## MgGeN$_{2}$ [R3m, #160]
AM05 results
bulk elastic modulus: 127 GPa